Crystal  Space group  Theory  Result
Bi1 Cd1 Cl1 O2  Cmcm, No. 63  HSE06  calculated band gap Eg 3.00 eV
spinel CuIn₅S₈  -  r²SCAN+rVV10  magnetic moment 0.00 μB/atom